Simulation summary

Calculations on B₂AsP [P-4m2, No. 115] (superlattice with a 2 + 2 repeat) with LDA yield an onset of the high-absorption region (α ≥ 10/μm) of 3.380 eV, an optical reflectivity at a wavelength of 589 nm of 29.44 %, a n at 589 nm of 3.372, an extinction coefficient k at 589 nm of 0.007, a n at 193 nm of 2.535 and an extinction coefficient k at 193 nm of 3.668.
With PBEsol, we obtain for CdMgC₃ [P2/c, No. 13] (superlattice with a 2 + 2 repeat) an onset of the high-absorption region (α ≥ 10/μm) of 1.522 eV, an optical reflectivity at a wavelength of 589 nm of 36.95 %, a n at 589 nm of 3.709, an extinction coefficient k at 589 nm of 1.165, a n at 193 nm of 1.847 and an extinction coefficient k at 193 nm of 1.514.
Calculations on ordered Si₀.₅Ge₀.₅ [P2₁, No. 4] (superlattice with a 2 + 2 repeat) with HSEsol yield an onset of the high-absorption region (α ≥ 10/μm) of 1.818 eV, an optical reflectivity at a wavelength of 589 nm of 53.99 %, a n at 589 nm of 6.181, an extinction coefficient k at 589 nm of 1.472, a n at 193 nm of 1.045 and an extinction coefficient k at 193 nm of 2.820.
Calculations on GaAlSSe₂ [Imm2, No. 44] (superlattice with a 1 + 1 repeat) with MN12-L yield an onset of the high-absorption region (α ≥ 10/μm) of 3.838 eV, an optical reflectivity at a wavelength of 589 nm of 17.41 %, a n at 589 nm of 2.432, an extinction coefficient k at 589 nm of 0.000, a n at 193 nm of 2.362 and an extinction coefficient k at 193 nm of 1.905.